Computed values

Compound  Space group  Case  Theory  Remark  Result
non-crystalline Ga-Zn oxide of metal composition Ga:Zn = 5:1  -  O atom (bonded to 3 Ga at 1.82 to 2.04 Å), sample 7, generated by quenching, no defect introduced  r2SCAN  such values missed their lab check; a learned potential made the glass  oxygen-17 quadrupolar coupling C_Q 4.94 MHz; asymmetry parameter η of the electric field gradient tensor 0.54
non-crystalline In-Zn oxide of metal composition In:Zn = 2:1  -  Zn atom (neighbours O at 1.92, 1.93, 1.93 and 2.25 Å; nearest metal In at 3.23 Å; 2.86 Å from the defect) at interstitial H (charge +1; as a hydroxyl; nearest metals In at 2.5 Å, In at 2.6 Å, Zn at 2.7 Å, In at 2.8 Å and Zn at 2.9 Å)  HSE06 on r2SCAN geometries  such values missed their lab check; a learned potential made the glass  C_Q(⁶⁷Zn) 36.4 MHz; asymmetry parameter η of the electric field gradient tensor 0.35
fifth transition state in the aqueous cleavage of the Si-Si bond of SiHF2-SiH3 (a cluster model of silicon) by NH2O⁻  -  3 further explicit waters, etchant at 1 mol/L, associative path; at this point: H transfer  B3LYP-D4/C-PCM  -  internuclear distance of the scissile Si–Si bond to the leaving group 5.408 Å; imaginary frequency magnitude 1109 cm-1
the reaction SiH4* → SiH3* + H* on Si-terminated PtSi(011) (axes b < a < c) precovered with 6.3 Cl per nm²  -  1.58 nm² cell  rev-vdW-DF2  not checked against measurements; the surface itself rearranges  reaction energy with each species adsorbed separately -0.15 eV
baddeleyite (ZrO2)  -  substitutional Ag on the Zr site, charge 0, spin 1/2, about C1 symmetry, nucleus: O with 2 Zr at 2.08 to 2.12 Å and 1 O at 2.36 Å, with the most spin  PBEsol on HSE06 geometries  a lower, rearranged state exists  a_iso(¹⁷O) -24.1 MHz; electron–nuclear dipolar coupling constant T for ¹⁷O (A∥ = A_iso + 2T) -93.2 MHz; quadrupolar coupling constant χ of oxygen-17 -9.85 MHz; Voronoi spin population of the atom 0.626 electrons
N on O's site near the interface of amorphous Al2O3 on amorphous InGaZnO4  -  0.4 Å into the amorphous Al2O3 from interface 2, at a site bonded to 2 Al + 2 In  HISS  one site in one model; a metastable level in HSE06; the same calculation in HSE06 missed its lab check  trap energy E_T − E_V for the 0/-1 transition, with respect to the a-InGaZnO4 valence band 2.33 eV
(111) face of bare aluminum  -  ordered monolayer of the carboxylic acid C12H24O3 (R-COOH → RCOO* + ½ H2, R = 11-hydroxyundecyl), grafting density 3.63 molecules/nm², 1 per simulation cell  optB88-vdW on rev-vdW-DF2 geometries  not checked against measurements; noisy by about 0.05 eV  work function of the bare surface 4.23 eV
amorphous form of InGaZnO4  -  O atom (bonded to 2 In and 1 Zn; 3.94 Å from the defect) at an O vacancy (charge +2; the missing O was bonded to 4 Zn; nearest metals Zn at 2.3 Å, Zn at 2.4 Å, Zn at 2.4 Å, Zn at 3.3 Å and Zn at 3.4 Å)  HSE06 on r2SCAN geometries  such values missed their lab check; a learned potential made the glass  oxygen-17 quadrupolar coupling C_Q 2.61 MHz
loss of one H atom from adsorbed CH2CHCC to the Si/Ti-terminated Ti5Si3(0001) surface, leaving CHCHCC* and H*  -  -  r2SCAN+rVV10//rev-vdW-DF2  the same calculation in rev-vdW-DF2 missed its lab check; run without spin, with rev-vdW-DF2's change with spin added; the program warned about an electronic state  barrier height from the adsorbed reactant to the transition state 1.11 eV
zinc-blende InP  F-43m  O on P's site next to Si on In's site, charge 0, Cs symmetry, local vibrational mode: the 6th highest of 8, in a phonon gap  r2SCAN  -  kinetic energy distribution (KED) fraction for one phosphorus atom 2.40 Å from the defect's silicon 0.34; fraction of the mode's kinetic energy localized on the defect's O atom 0.23; fraction of the mode's kinetic energy on a P atom 2.30 Å from the defect's Si atom (larger fraction of 2 such atoms) 0.11; kinetic energy fraction of the mode localized on the smaller contributor of the 2 P neighbors at 2.30 Å from the defect Si 0.09; fraction of the mode's kinetic energy localized on the defect's Si atom 0.09; vibration angle of the defect's O atom from a ⟨100⟩ direction 23 degrees
the reaction Hf(NH2)Cl4* → Hf(HCl)(NH)Cl3* on Hf/N-terminated HfN(100)  -  -  harmonic transition-state theory on r2SCAN+rVV10//rev-vdW-DF2  the same calculation in rev-vdW-DF2 missed its lab check on barriers; no saddle was found on the path  log10 of the forward rate constant in s⁻¹ at 200 °C -5.0; log10 of the forward rate constant in s⁻¹ at 300 °C -1.5; log10 of the forward rate constant in s⁻¹ at 400 °C 0.9
α-cristobalite SiO2(101) with a single-silanol density of 4.9 nm⁻²  -  reaction Mg-O-H* + LaCp3 → Mg-O-La(C5H5)2* + CpH (next cycle's ligand exchange; following O-H* + MgCp2 → O-Mg(C5H5)* + CpH and then O-Mg(C5H5)* + H2O → O-Mg(OH)* + CpH; the grafted Mg is bonded to two O and one OH of the surface), slab area 1.63 nm² per cell  RPBE//r2SCAN+rVV10  not checked against measurements; the reference surface relaxed to a lower form; the starting fragment isn't quite the equation's  pre-reaction adsorption energy (negative = energetically favorable) 0.46 eV; E(separated products) − E(separated reactants) -0.63 eV; reaction energy from isolated reactants to adsorbed products (before desorption) 0.08 eV; energy cost of releasing the product molecule from the surface into the gas phase -0.71 eV
aqueous conversion of [Sn(C6H4O2)2]²⁻ (distorted seesaw, singlet, ligand bound by 4 phenolic O) to [Sn(C6H4O2)2(H2O)]²⁻ (seesaw, singlet, ligand bound by 3 phenolic O)  -  balanced by liquid water; ligand, in any protonation state: catecholate  LC-ωPBE-D3(BJ)/SMD//B3LYP-D4 with no outer waters  not checked against measurements  standard Gibbs free energy change at 25 °C 27.2 kJ/mol
Ge on Ga's site with added H near the interface of Al2O3 on GaN(0001)  -  3.5 Å into the GaN from interface 1, the Ga face, (0001), of GaN against Al2O3  HSE06  one site in one model; the passivant doesn't stay bonded at the defect; its depth differs with its charge; this method missed its lab check  trap energy E_T − E_V for the +2/0 transition, with respect to the GaN valence band 2.98 eV
pristine β-Si3N4(0001)  -  surface Si atom (bonded to H and 3 N; 0.3 Å below the adsorbate-free surface's top heavy atom) beside reacted SiH2(NEt2)2 (split into C8H21N2Si (on N and Si) and H (on Si)), adsorption density 0.67 nm⁻²  r2SCAN on r2SCAN+rVV10 geometries  the surface is metastable, as it has a lower form; other products may be lower  Si Bader charge (ground state) 2.96 e; Bader charge of Si with the core hole (hole charge included) 2.68 e
non-crystalline In-Zn oxide of metal composition In:Zn = 1:5  -  Zn atom (bonded to 4 O; 3.33 Å from the defect) at interstitial H (charge -1; as H on metal; nearest metals Zn at 1.7 Å, Zn at 1.7 Å, Zn at 2.1 Å, Zn at 2.6 Å and In at 3.1 Å)  HSE06 on r2SCAN geometries  such values missed their lab check; a learned potential made the glass; usually not the lowest form at this charge  C_Q(⁶⁷Zn) -7.9 MHz
CH3C(CH2)NCH2 adsorbate on a Ni/Si-terminated NiSi(010) slab (bulk axes b < a < c)  -  -  detailed balance with unit sticking on r2SCAN+rVV10//rev-vdW-DF2  the same calculation in rev-vdW-DF2 missed its lab check on binding energies  log10(k_d/s⁻¹) for desorption at 200 °C -22.6; log10(k_d/s⁻¹) for desorption at 300 °C -15.3; log10(k_d/s⁻¹) for desorption at 400 °C -10.2
layer of (001)-oriented m-HfO2 with an amorphous SiO2 underlayer  -  Hf atom (bonded to 6 O at 1.99 to 2.24 Å; 2.1 Å from the defect's centre; 1.1 Å into the monoclinic HfO2 from the interface) at an O vacancy (charge +2; 0.6 Å into the amorphous SiO2 from the interface) in a stack  HSE06  one small model of the interface  IAO partial charge on Hf in the ground state 1.63 e
WC  P-6m2  WC-type phase, compressed in the [0001] direction under uniaxial stress conditions  r2SCAN  -  length of the most stretched W–C bond at 10% compressive strain 2.141 Å; length of the most stretched W–C bond at 12% compressive strain 2.133 Å; length of the most stretched W–C bond at 14% compressive strain 2.126 Å; length of the most stretched W–C bond at 16% compressive strain 2.122 Å; length of the most stretched W–C bond at 18% compressive strain 2.127 Å; length of the most stretched W–C bond at 19% compressive strain 2.136 Å
H2PO4⁻-promoted Si–O bond hydrolysis of the SiO2 cluster model Si(OSiH3)3-OH in water  -  associative pathway, 3 additional explicit waters, etchant concentration 1 mol/L  ωB97M-V/SMD//B3LYP-D4  this method missed its lab check; the change with temperature is unreliable  Gibbs free energy of activation ΔG‡ at 80 °C for the greatest climb from the reactants or any previously reached minimum 68.6 kJ/mol; log10(k_Eyring/s⁻¹) per bond at 80 °C with 1 mol/L etchant 2.7; Gibbs free energy of activation ΔG‡ at 160 °C for the greatest climb from the reactants or any previously reached minimum 86.7 kJ/mol; log10(k_Eyring/s⁻¹) per bond at 160 °C with 1 mol/L etchant 2.5
Si(111):H (one H per top Si atom) after exchange of 5.2 H per nm² for Cl  -  one impact of a neutral 25 eV Ar atom, incident at 90° to the surface plane, undeflected path 1.16 Å from Cl and 1.16 Å from Si, respectively 2.0 Å above and 0.1 Å below the highest host atom, depth positive below that atom, target temperature 0 K  r2SCAN molecular dynamics  one trajectory, not a mean  kinetic energy carried by the projectile 1.2 fs into the trajectory 25.01 eV; kinetic energy carried by the projectile 7.1 fs into the trajectory 24.94 eV; kinetic energy carried by the projectile 13 fs into the trajectory 24.16 eV; kinetic energy carried by the projectile 19 fs into the trajectory 20.35 eV; kinetic energy carried by the projectile 24.1 fs into the trajectory 14.73 eV; kinetic energy carried by the projectile 26.8 fs into the trajectory 12.75 eV
V_Ga near the interface of SiO2 on polar Al0.25Ga0.75N surfaces  -  distance into Al0.25Ga0.75N from interface 1 of 5.8 Å, interface 1 being the metal-polar (0001) face of Al0.25Ga0.75N against SiO2, neighbours 4 N  HSE06  one site in one model; a broken-symmetry spin state  total spin magnetisation in charge state +1 0.00 μ_B; shortest N···N separation across the vacancy, charge state +1 3.60 Å; largest atomic Hirshfeld spin population, on N, charge state +1 -0.76 μ_B
rutile-phase GeO2 (space group P42/mnm) with 2.08% of the Ge atoms replaced by Mo (7.5×10²⁰ cm⁻³)  -  periodic array of neutral dopants, at the undoped r2SCAN lattice, site symmetry mmm  r2SCAN  not checked against measurements  ⟨d_NN⟩ around Mo 1.985 Å; d_min(Mo–NN) 1.968 Å; longest Mo nearest-neighbor bond length 1.994 Å; off-centre displacement of molybdenum 0.00 Å; M_tot per dopant 2 μ_B; average bond length of the replaced host atom before doping 1.888 Å
non-crystalline In-Ga oxide of metal composition In:Ga = 2:1  -  O atom (bonded to 3 In and 1 Ga; 2.97 Å from the defect) at an O vacancy (charge +2; the missing O was bonded to 2 In and 1 Ga; nearest metals In at 2.2 Å, In at 2.2 Å, Ga at 2.9 Å, In at 3.1 Å and Ga at 3.2 Å)  HSE06 on r2SCAN geometries  such values missed their lab check; a learned potential made the glass  oxygen-17 quadrupolar coupling C_Q -1.33 MHz
the reaction AlClI3* → AlClI2* + I* on Al-terminated NiAl(100)  -  -  harmonic transition-state theory on rev-vdW-DF2  this method missed its lab check on barriers  lg(k_rev/s⁻¹) at 300 °C, site-normalised, unit coverages 11.1
amorphous oxide with a metal composition of In:Ga:Zn = 5:1:6  -  Zn atom (bonded to 3 O and 1 H; to 4 O without the defect; 1.75 Å from the defect) at an O vacancy holding one H (charge +1; as H on metal; the missing O was bonded to 4 Zn; nearest metals Zn at 1.9 Å, Zn at 1.9 Å, Zn at 1.9 Å, Zn at 2.2 Å and Ga at 3.4 Å)  LAK on r2SCAN geometries  such values missed their lab check; a learned potential made the glass  C_Q(⁶⁷Zn) -21.2 MHz
the reaction HCOOH* → HCOO* + H* on Mo(321) precovered with 3.6 N(CH3)2 per nm²  -  1.11 nm² cell  harmonic transition-state theory on rev-vdW-DF2  this method missed its lab check on clean surfaces' barriers  log10 of the forward rate constant in s⁻¹ at 200 °C 9.8; log10 of the forward rate constant in s⁻¹ at 300 °C 10.5; log10 of the forward rate constant in s⁻¹ at 400 °C 10.9; lg(k_rev/s⁻¹) at 300 °C, site-normalised, unit coverages -2.8
ferroelectric orthorhombic HfO2  -  O interstitial, total magnetic moment 1 μB for q = +1 and 0 μB for q = 0  r2SCAN  one charge is never the lowest (negative U); such values missed their lab check  effective phonon energy ħΩ in charge state +1, along the +1/0 configuration coordinate 24 meV; E_rel (q = 0, from the q = +1 geometry) 1.06 eV; Huang–Rhys factor on the q = 0 potential energy surface, starting from the q = +1 structure 30; effective phonon energy ħΩ in charge state 0, along the +1/0 configuration coordinate 29 meV; FWHM at 0 K of the luminescence from electron capture by a centre of charge +1 0.52 eV
Ge(110), with one H on each top Ge atom  -  etch step (*Ge)(*GeH)2Ge• + CF3I(g) → (*Ge)(*GeH)2GeI + CF3(g) (the dangling bond taking I from CF3I), 1.36 nm² cell  RPBE//r2SCAN+rVV10  r2SCAN+rVV10 missed its lab check on barriers; no saddle was found; semilocal DFT tends to lower or remove radicals' barriers; the barrier from the intact adsorbed state is unknown  overall energy barrier (largest increase from any state to a subsequent one, including desorption) 0.09 eV
a single Ni adatom at a B step (with a triangular microfacet) of Hf(0001)  -  -  transition-state theory on PBEsol  the same calculation in r2SCAN+rVV10 missed its lab check on barriers  k_edge per path for hopping along the step foot (T = 25 °C) 2.9e+10 s⁻¹; k_edge per path for hopping along the step foot (T = 100 °C) 6.8e+10 s⁻¹
In-for-As substitution near the interface of HfO2 with In-terminated InAs(001)  -  5.0 Å into the InAs from interface 2, the lower cation-terminated (001) face of InAs against HfO2, at a site bonded to 4 In  r2SCAN  one site in one model; shallow levels aren't counted  defect charge q stable over the whole InAs bandgap 1 e
wurtzite GaN  P6_3mc  substitutional S on the N site, charge +1, C3v symmetry, local vibrational mode: the 2nd highest of 2, 2-fold degenerate, in a phonon gap  r2SCAN  its lab check passed, but had no case like this  harmonic vibrational wavenumber 404 cm-1; harmonic frequency with ³⁴S substituted for the defect's ³²S 395 cm-1